Calculated properties

TlAg2NiF8 (P2/m) was studied in r2SCAN+U, where its electrons per atom (filled shells, Tl 6s) equals 0.7, its band centre from the valence band top (filled shells, Tl 6s) equals -6.89 eV, its electrons per atom (filled shells, Tl 6p) equals 0.5, its band centre from the valence band top (filled shells, Tl 6p) equals -4.95 eV, its electrons per atom (filled shells, Ag 4d) equals 9.6 and its band centre from the valence band top (filled shells, Ag 4d) equals -1.97 eV.
Within r2SCAN+rVV10, magnesium telluride (#166) is found to have an energy of formation of -0.9 eV per atom. When MgTe (phase not stated) is measured, the formation enthalpy is -209.3 kJ/mol (298.15 K).
ruthenium zinc silicide (Ru₂ZnSi₂) (#127) was studied in DFT (r2SCAN), where its interband ε2 (0.5 eV) equals 35, its interband ε2 (0.75 eV) equals 21, its interband ε2 (1 eV) equals 12, its interband ε2 (1.25 eV) equals 19, its interband ε2 (1.5 eV) equals 17 and its interband ε2 (2 eV) equals 9.8.
Within DFT (r2SCAN), Gd₃NSe₃ (#62) is found to have a magnetisation of 0.49 T.
Within DFT (r2SCAN), strontium calcium fluoride (Sr₃CaF₈) (#139) is found to have a hole mass (in the ab plane) of 3.4 m_e and a hole mass (along c) of 3.4 m_e.
lithium thorium silicide (Li₄Th₃Si₄) (#71) was studied in DFT (r2SCAN), where its states at Fermi level with spin-orbit coupling equals 0.37 per eV per atom.
Within DFT (r2SCAN), calcium gold aluminum germanide (Ca₂Au₃Al₄Ge₂) (#65) is found to have an elastic constant (C44) of 36.0 GPa, an elastic constant (C55) of 36.8 GPa and an elastic constant (C66) of 45.7 GPa.
Within DFT (r2SCAN), LiSr2InGe2 (Pnma) is found to have an interband ε2 (3 eV) of 17 and an interband ε2 (5 eV) of 4.6.